Bi2GeSe4 (space group R-3m), p-type conduction by HSE06 + SOC -> Seebeck coefficient at 600 K (doping 1e+18 per cm³) 340 μV/K, Seebeck coefficient at 600 K (doping 1e+19 per cm³) 366 μV/K, Seebeck coefficient at 600 K (doping 1e+20 per cm³) 234 μV/K, Seebeck coefficient at 600 K (doping 1e+21 per cm³) 112 μV/K
Ba3S6ScY (space group R-3c), at 600 kelvin by r²SCAN+rVV10 -> median free path (heat carriers) 15 nm, median speed (heat carriers) 2.5 km/s, median lifetime (heat carriers) 5.5 ps